DFT results

Task: estimate the PBEsol on r2SCAN+rVV10 geometries result for rutile TiO2 with 1 La for Ti and 1 P for Ti in 16 formula units (lowest arrangement found, stress-free, space group P1, the ideal rutile cell's axes a ≤ b) (remark: this method missed its lab check; the rutile cell is partly reconstructed; the rutile cell can't hold a distortion that may lower it).
Answer: ion-clamped dielectric constant in the a direction 6.22, high-frequency dielectric constant along b 6.38 and optical permittivity ε∞ along c 7.12

Q: What does DFT (LDA) give for a (001) CaTiO3/CaHfO3 perovskite SL ((m, n) = (1, 1) cation planes, stress σ = 0, SG P21, apc ≤ bpc) (remark: the same calculation in PBEsol on the r2SCAN+rVV10 structure missed its lab check)?
A: The ion-clamped dielectric constant in the a direction is 5.19, the high-frequency dielectric constant along b is 5.22 and the optical permittivity ε∞ along c is 5.23.

Q: What does PBEsol on r2SCAN+rVV10 geometries give for perovskite-type BaZrO3 incorporating 1 Ga on the Zr sublattice and 1 H in the interstices per 8 formula units (lowest-energy ordering sampled, stress-free Pm structure, pseudocubic axes labeled so that a ≤ b ≤ c) (remark: this method missed its lab check; its symmetry isn't settled)?
A: The ion-clamped dielectric constant in the a direction is 4.87, the high-frequency dielectric constant along b is 4.88 and the optical permittivity ε∞ along c is 4.82.

Q: What does PBEsol on r2SCAN+rVV10 geometries give for a (111) SrTiO3/BaZrO3 perovskite SL (repeat unit of 1 + 1 cation layers, cell fully relaxed in I-4, pseudocubic a, b, c from shortest to longest) (remark: this method missed its lab check; its symmetry isn't settled)?
A: The ion-clamped dielectric constant in the a direction is 5.51, the high-frequency dielectric constant along b is 5.51 and the optical permittivity ε∞ along c is 5.54.